When the reaction OH(surface) + 1/2 Br2(g) → Br(surface) + 1/2 O2(g) + 1/2 H2(g) on AlN(10-10), with one OH on each top Al and one H on each top N, after replacing 6.5 OH per nm² by Br (0.93 nm² cell) is calculated with RPBE//r2SCAN+rVV10 (remark: not checked against measurements; the starting surface has a lower form), the coverage-averaged reaction energy, 0 → this coverage is 2.17 eV.

When the reaction Hf(NH2)Cl2* → Hf(NH)Cl2* + H* on Hf/N-terminated HfN(100) is calculated with harmonic transition-state theory on r2SCAN+rVV10//rev-vdW-DF2 (remark: the same calculation in rev-vdW-DF2 missed its lab check on barriers; the barrier may be too low, as DFT didn't follow the whole path), the lg(k_fwd/s⁻¹) at 200 °C is 7.1, the lg(k_fwd/s⁻¹) at 300 °C is 8.1, the lg(k_fwd/s⁻¹) at 400 °C is 8.9 and the common logarithm of the rate constant of the back reaction in s⁻¹ per site, at 300 °C and unit coverages is 1.6.

We ran LDA on r2SCAN+rVV10 geometries on an orthorhombic (Pca2_1) ZrO2(111) ferroelectric capacitor with Ru(0001) electrodes at zero bias (6 cation planes thick, hcp Ru strained to fit the film, abrupt single-domain model, polarization counted from cubic fluorite, with 1/2 O added for each outermost cation at its top interface, at the bottom electrode) (remark: the same calculation in r2SCAN+rVV10 missed its lab check; includes any change in the interface's bonding) and found that its ferroelectric modulation of the electron barrier height (polarisation away from minus towards the electrode) is -0.18 eV.

When near-interface trivalent silicon (two Si back bonds, one O back bond), HfO2 on Si(001) (0.4 Å into the Si from interface 1, the upper (001) face of Si against HfO2, total charge -1, reaction: Si-H + H in a bond of the channel → bare Si + H2) is calculated with r2SCAN meta-GGA (remark: one path at one site in one model; the bonds that change differ from those named; only H's modes are counted; the same calculation in HSE06 missed its lab check), the zero-point energy contribution to the forward reaction barrier for hydrogen (¹H) is -0.164 eV, the ZPE correction to the forward barrier (D) is -0.116 eV, the zero-point energy correction to the reverse barrier for hydrogen is -0.123 eV, the ΔZPE of the reverse barrier with deuterium is -0.087 eV, the reaction ZPE change, products minus reactants, with ¹H is -0.041 eV and the difference in zero-point energy between products and reactants, with deuterium is -0.029 eV.